Within r2SCAN, a (001) slab of GdAu2Si2 (space group I4/mmm, tetragonal) (outermost layer 2 Au, subsurface Si) is found to have a WF of 4.4 eV.

Within r2SCAN, a (100) slab of A15 Nb3Ga (space group Pm-3n, cubic) (outermost layer a half layer of Nb, subsurface Nb2Ga) is found to have a WF of 3.9 eV.